DFT results

- InGaZnO4 (amorphous, low density, 5.53 g/cm³), Ga atom (bonded to 4 O at 1.86 to 1.88 Å), defect-free quenched configuration #2: HSE06 on r2SCAN geometries (remark: such values missed their lab check; a learned potential made the glass) NQCC C_Q for Ga-71 -16.3 MHz
- antipolar o-ZrO2 (Pbca) with uncompensated V_O on 1.56% of O sites, no applied stress or strain, modeled with a Zr32O63 cell: HSE06 on r2SCAN+rVV10 geometries (remark: not checked against measurements) theoretical E_gap (counting any defect levels) 2.30 eV
- bare TiO2 anatase (101) surface, O atom (in ClMoO2; bonded to Mo) of the adsorbed product of the step MoO2Cl2 → MoO2Cl* + Cl*, adsorbed at an areal density of 0.86/nm²: PBEsol ΔSCF on r2SCAN+rVV10 geometries (remark: not checked against measurements; the product may have lower forms) O 1s CLS vs. Mo-bonded O in gas-phase MoO2Cl2 -1.66 eV
- an isolated pair of neutral F and Cl atoms, lowest electronic state found, relative to the separate atoms: scalar-relativistic MP2 (remark: not checked against measurements) interaction energy at a separation of 0.8 Å 73.20 eV, interaction energy at a separation of 0.9 Å 39.48 eV, interaction energy at a separation of 1 Å 20.50 eV, interaction energy at a separation of 1.1 Å 9.703 eV, interaction energy at a separation of 1.2 Å 3.558 eV, interaction energy at a separation of 1.3 Å 0.125 eV
- wurtzite GaN co-doped with Ca (4.17% of cation sites) and Zr (4.17% of cation sites), zero stress, one Ga44Ca2Zr2N48 special quasirandom structure (SQS): r2SCAN+rVV10 effective coordination of Ga atoms 4.0, average bond length of Ga 1.950 Å, effective coordination of Ca atoms 4.0, average bond length of Ca 2.245 Å, effective coordination of Zr atoms 4.0, average bond length of Zr 2.059 Å
- gaseous IrCp(CO)(N2)⁺, doublet, cation of: carbonyl(cyclopentadienyl)(dinitrogen)iridium: ωB97X-D3(BJ) Hirshfeld Nα − Nβ for the carbonyl ligand 0.10, Hirshfeld spin population on the dinitrogen ligand 0.07
- wurtzite GaN with Y on 50% of the cation sites, stress-free, one quasi-random Ga24Y24N48 cell, lowest unconstrained path found for polarization reversal in 48 formula units: DFT-PBEsol (remark: not checked against measurements) transition-state energy for polarization switching, relative to the initial polar state 36.5 meV per formula unit
- amorphous In-Ga-Zn oxide (In:Ga:Zn = 3:1:2), O atom (bonded to 2 In and 1 Zn; to 1 In, 1 Ga and 1 Zn without the defect; 2.08 Å from the defect) at interstitial H (charge -1; as a hydroxyl; nearest metals Ga at 2.3 Å, In at 2.7 Å, In at 2.7 Å, Zn at 3.1 Å and In at 3.2 Å): HSE06 on r2SCAN geometries (remark: such values missed their lab check; a learned potential made the glass; metals trap two of the electrons, and in HSE06 such forms are almost never as stable as charge +1; includes a lasting rearrangement of the glass) oxygen-17 quadrupolar coupling C_Q 4.65 MHz